Calculated properties

CsCl-type CaTl (No. 221), Hf incorporated on the Ca sublattice (Hf_Ca), x_Hf = 3.12% | r2SCAN+D3(BJ) | density of states within about 0.4 eV of the Fermi level 0.472 states/eV per atom
NbS2 (No. 194), neutral N interstitial (N_i), 24 atoms/cell | rev-vdW-DF2 (remark: doubtful) | density of states within about 0.4 eV of the Fermi level 0.467 states/eV per atom
TiNbSi4 (Pmma), Ga substituting for Si (site 1 of 4), 6.25% Ga | RPBE (remark: doubtful: the average over energy may be far from the value at the Fermi level itself, and can even change the other way) | density of states within about 0.4 eV of the Fermi level 0.329 states/eV per atom
pyrite-type FeTe2 | PBE | density of states within about 0.4 eV of the Fermi level 0.340 states/eV per atom
Hf2CH (No. 166), B incorporated on the C sublattice (B_C), 1-in-7 replacement | PBEsol | density of states within about 0.4 eV of the Fermi level 0.452 states/eV per atom
C15 Al2Ca (No. 227) | PBEsol | density of states within about 0.4 eV of the Fermi level 0.520 states/eV per atom
Pd2PtSi4Ti (No. 6) | PBE | density of states within about 0.4 eV of the Fermi level 0.352 states/eV per atom
C5HfNb2Ta2 (No. 8), neutral vacant Nb site (Va_Nb) (site 2 of 2), 30 atoms/cell | r2SCAN+SOC | density of states within about 0.4 eV of the Fermi level 0.252 states/eV per atom
CuIn5Se8 (No. 216), neutral Cu-on-Se antisite defect (Cu_Se) (next to 1 Cu and 3 In), 28 atoms/cell | r2SCAN+D3(BJ)-ATM | density of states within about 0.4 eV of the Fermi level 0.186 states/eV per atom
Ge2Ni3Pt3Si (No. 6) | r2SCAN | density of states within about 0.4 eV of the Fermi level 0.256 states/eV per atom
MnB2 (P6/mmm), Cr substituting for Mn, 1 in 8 | PBEsol | density of states within about 0.4 eV of the Fermi level 0.292 states/eV per atom | spin polarisation near the Fermi level -15.58 % | net spin moment of the cell 0.415 μB | largest spin moment on one atom 2.135 μB
Ti2NbVO8 (Cmm2) | PBEsol | density of states within about 0.4 eV of the Fermi level 0.392 states/eV per atom | spin polarisation near the Fermi level 73.56 % | largest spin moment on one atom 1.422 μB | energy of mixing from TiVO4 and TiNbO4 in the P-421m structure -22.16 meV/atom
Mo3S6Se2Ta (No. 156), neutral Se-on-S antisite defect (Se_S) (site 1 of 6), 36 atoms/cell | vdW-DF | density of states within about 0.4 eV of the Fermi level 0.179 states/eV per atom
SrLaSn8 (Amm2) | PBEsol | density of states within about 0.4 eV of the Fermi level 0.500 states/eV per atom | energy of mixing from SrSn4 and LaSn4 in the Cmcm structure 0.240 meV/atom
N3NbTaTi (No. 25), neutral vacant Ta site (Va_Ta), 24 atoms/cell | LDA | density of states within about 0.4 eV of the Fermi level 0.349 states/eV per atom
NbS2Se2W (No. 156) | GFN1-xTB (tight binding) | density of states within about 0.4 eV of the Fermi level 0.525 states/eV per atom